Computed values

Task: estimate the PBEsol result for Bi2S2Se [Immm].
Answer: B0 40 GPa

Q: What does rVV10 give for Pt4Te4SSe3 [Cm] (on the lattice of Sn4Te4SSe3)?
A: The avg. NN distance rNN is 2.679 Å and the average Pt-site bond length (6 nearest neighbors) is 2.738 Å.

Q: What does PBEsol give for SrPd2GeP [I4mm]?
A: The cell volume per atom is 18.2 Å^3/atom.

Q: What does HSE03 give for hexagonal MnCoGe [P63/mmc]?
A: The cell volume per atom is 13.3 Å^3/atom.